First-principles data

[DD-RSH-CAM] sapphire (aluminum oxide), hafnium substitutional on aluminum (remark: further charges may be stable): zero phonon line (hole capture at charge 0) = 8.11 eV, relaxation energy (hole capture at charge 0) = 1.17 eV, mean phonon energy (hole capture at charge 0) = 95 meV, lower bound on the Huang Rhys factor (hole capture at charge 0) = 12.3, classical barrier to nonradiative capture (hole capture at charge 0) = 10.31 eV, emission peak if radiative (hole capture at charge 0) = 6.94 eV
[r2SCAN+rVV10 with HSE06 band edges] Ca6Sb2AsP [P21/c], phosphorus vacancy defect (remark: further charges may be stable): emission width at 300 K (electron capture at charge +2) = 0.33 eV
[DFT-r2SCAN] Zr3AuIn2 [P4/mmm], (100) slab, top layer AuIn2, then 3 Zr: work function = 4.40 eV
[r2SCAN+rVV10] CrPSe3 [P21/m]: layer net moment = 3 μB per formula unit, layer thickness between outermost nuclei = 3.61 Å, layer strain when freed = 0.0 %, layer spacing in the crystal = 6.44 Å, shortest contact between layers = 3.49 Å
[r2SCAN+rVV10] C12H12CdN12 [P-1], (001) slab, top layer H (out of CH), then N, C, H, C, NH, H, C, NH, C, H, H, C, NH, C, H, NH, C, H, C, N, N, CH and C, from the bulk band edges: ionization energy = 6.32 eV
[r2SCAN+rVV10 with HSE06 band edges] CsSCN [Pnma], interstitial H: transition level above valence band (+1/0) = 2.69 eV, transition level below conduction band (+1/0) = 2.75 eV, transition level above valence band (0/-1) = 2.82 eV, transition level below conduction band (0/-1) = 2.63 eV
[DFT-HSE06] TmFeO3 [Pnma], (001) surface, ending in O over 2 O and Tm, from the bulk band edges (remark: 4f levels left out): electron affinity = 2.46 eV
[r2SCAN with HSE06 band edges] Ag2HgGeS4 [Pc], mercury antisite on the silver site, at (0.23, 0.32, 0.75), Wyckoff 2a: transition level above valence band (+1/0) = 1.52 eV, transition level below conduction band (+1/0) = 0.01 eV
[DFT-r2SCAN] EuAuIn [Pnma], neutral Eu vacancy, Eu-rich: unrelaxed formation energy = 2.69 eV, change of net moment = 7.1 μB
[DFT-r2SCAN] HP2-silicon disulfide, (111) slab, top layer S, then Si and 4 S: surface energy = 0.45 J/m²
[r2SCAN with HSE06 band edges] Mg6SnO8 [Fm-3m], chlorine substitutional on oxygen, 24e (0.24, 0, 0), under optimal growth conditions for forming this defect (remark: further charges may be stable; The perfect crystal gains by a distortion that a defect or a carrier set off in another calculation, so it is probably unstable at 0 K, and these numbers are for the undistorted form): formation energy with Fermi level at valence band top (charge +1) = -1.22 eV, formation energy with Fermi level at valence band top (charge -1) = 8.91 eV
[DFT-r2SCAN] Nb2B3 [Cmcm], neutral B vacancy, site 4c at 0 0.48 0.25, B-rich: unrelaxed formation energy = 0.92 eV, change of net moment = 0.0 μB
[r2SCAN with HSE06 band edges] β-diantimony tetroxide [C2/c], antimony vacancy defect, 4e Wyckoff site, (x, y, z) = (0, 0.21, 0.25): unpaired electrons (charge -2) = 1, unpaired electrons (charge -3) = 0.00
[DFT-HSE06] Rb2LiGaF6 [R-3m], (0001) surface, ending in half a plane of Li over RbF3, from the bulk band edges: electron affinity = -0.90 eV
[DFT-r2SCAN] GaAl2P3 [Cc], (010) slab, top layer GaAlP2, then Al2P2: surface energy = 0.97 J/m²
[DFT-r2SCAN] La2ScCrS6 [P21/c], (10-1) slab, top layer S, then S and S, from the bulk band edges: electron affinity = 4.40 eV